compound, space group, system, theory, remark, result
m-zirconium oxide, -, substitutional C impurity at the O site (C_O), DFT (r2SCAN), C_O(+6) may not be converged, metastable charge-state transition level (6+/5+) referenced to the VBM 2.19 eV
monoclinic hafnium dioxide, -, substitutional Sr impurity at the Hf site (Sr_Hf), PBE0, the host may rearrange around Sr_Hf(0), metastable charge-state transition level (0/-) referenced to the VBM 1.72 eV
HfZrO₄ (HZO), "Pc, #7", "F–vacancy complex (F_O–V_Zr), ordered alloy phase", DFT (r2SCAN), F_O–v_Zr can rearrange into a lower defect, metastable charge-state transition level (-/2-) referenced to the VBM 0.95 eV; metastable charge-state transition level (2-/3-) referenced to the VBM 0.73 eV
bixbyite In2O3, Ia-3, Ti on In's site next to a vacancy of O, hybrid DFT (HSE06), -, metastable charge-state transition level (2+/+) referenced to the VBM 2.28 eV; metastable charge-state transition level (2+/+) under the CBM 0.32 eV
4H-silicon carbide, "P6₃mc, #186", O–S complex (O_C–S_C), DFT (r2SCAN), -, metastable charge-state transition level (3+/2+) referenced to the VBM 0.18 eV
wurtzite AlN, P63mc, Ge on Al's site next to Zr on Al's site, DFT (r2SCAN), -, metastable charge-state transition level (2+/+) referenced to the VBM 3.38 eV; metastable charge-state transition level (+/0) referenced to the VBM 3.21 eV
InGaZnO₄ (IGZO), "P2/m, #10", "N–vacancy complex (N_O–V_Ga), ordered alloy phase", hybrid DFT (HSE06), the host may rearrange around N_O–v_Ga(+4); N_O–v_Ga(+4) may not be converged, metastable charge-state transition level (4+/3+) referenced to the VBM 1.88 eV; metastable charge-state transition level (4+/3+) under the CBM 1.10 eV
α-quartz GeO2, P3121, interstitial H, DFT (r2SCAN), -, metastable charge-state transition level (+/0) referenced to the VBM 4.15 eV
α-aluminium oxide, -, C–Cu complex (C_O–Cuᵢ), hybrid DFT (HSE06), the host may rearrange around C_O–Cu_i(-3); a level of C_O–Cu_i may be missing, metastable charge-state transition level (2-/3-) referenced to the VBM 7.43 eV; metastable charge-state transition level (2-/3-) under the CBM 0.68 eV
HfSiO4, I41/amd, N on O's site next to a vacancy of O, hybrid DFT (HSE06), -, metastable charge-state transition level (4+/3+) referenced to the VBM 0.41 eV; metastable charge-state transition level (4+/3+) under the CBM 6.83 eV; metastable charge-state transition level (+/0) referenced to the VBM 4.00 eV; metastable charge-state transition level (+/0) under the CBM 3.24 eV; metastable charge-state transition level (0/-) referenced to the VBM 3.52 eV; metastable charge-state transition level (0/-) under the CBM 3.72 eV
GaN (gallium(III) nitride), -, Li–Li complex (Li_Ga–Li_Ga), hybrid DFT (HSE06), -, metastable charge-state transition level (2-/3-) referenced to the VBM 1.41 eV; metastable charge-state transition level (2-/3-) under the CBM 1.79 eV
alpha-quartz SiO2, P3221, Hf on Si's site next to interstitial K, DFT (r2SCAN), the host may rearrange around Hf_Si–K_i(0); the host may rearrange around Hf_Si–K_i(-1), metastable charge-state transition level (0/-) referenced to the VBM 5.13 eV
beta-silicon nitride, "P6₃/m, #176", C–O complex (C_Si–Oᵢ), hybrid DFT (HSE06), some electrons of C_Si–O_i(-6) may be the host's own; C_Si–O_i(-6) may not be converged; C_Si–O_i can rearrange into a lower defect, metastable charge-state transition level (5-/6-) referenced to the VBM 5.66 eV; metastable charge-state transition level (5-/6-) under the CBM 0.11 eV
MgO, Fm-3m, Sc on Mg's site next to interstitial H, hybrid DFT (HSE06), -, metastable charge-state transition level (2+/+) referenced to the VBM 5.00 eV; metastable charge-state transition level (2+/+) under the CBM 1.54 eV; metastable charge-state transition level (+/0) referenced to the VBM 3.03 eV; metastable charge-state transition level (+/0) under the CBM 3.51 eV
hexagonal La2O3, P-3m1, F on O's site next to a vacancy of La, hybrid DFT (HSE06), the host may rearrange around F_O–v_La(0); F_O–v_La can rearrange into a lower defect, metastable charge-state transition level (0/-) referenced to the VBM 1.98 eV; metastable charge-state transition level (0/-) under the CBM 3.33 eV
beta-gallia, "C2/m, #12", Al–C complex (Al_Ga–C_O), DFT (r2SCAN), Al_Ga–C_O(+4) has rearranged away from the named sites, metastable charge-state transition level (4+/3+) referenced to the VBM 1.25 eV